First-principles data

a Sc2SbS(11-20) slab in No. 160 (9.3 Å film) was studied in r²SCAN+SOC, where its work function φ equals 3.89 eV.
Co12Cu3Pd in No. 187 was studied in r2SCAN, where its mass per unit volume equals 9.318 g cm⁻³, its average nearest-neighbor distance equals 2.461 Å, its lattice parameter a equals 5.001 Å, its c equals 8.263 Å, its mean Cu–neighbor distance (12 nearest neighbors) equals 2.540 Å and its mean Pd–neighbor distance (12 nearest neighbors) equals 2.556 Å.
The In_V defect in VPd3 in No. 221 (1 in 8) was studied in HSE06, where its density of states within about 0.4 eV of the Fermi energy equals 0.544 states/eV per atom, its spin polarization ratio near the Fermi energy equals 37.14 % and its max. atomic spin moment m_s equals 2.147 μB.
a MgZnO2(100) slab in No. 51 (14.8 Å film) was studied in vdW-DF2 (remark: doubtful: it includes the strain energy of another functional's geometry), where its surface energy equals 0.64 J m-2.